According to PET-OMat-S+D3(BJ) (machine-learned potential), CdZnAsPS6 in P1 has a shear modulus (VRH average) of 15.85 GPa, a Young's modulus (Voigt–Reuss–Hill average) of 40.25 GPa, an ω_max(Γ) of the simulation cell of 543.9 cm-1, an energy of mixing ΔE_mix (reference states: CdZnP2S6 and CdZnAs2S6, both in space group C2) of 3.303 meV per atom and a Poisson's ratio νH in the Hill approximation of 0.269.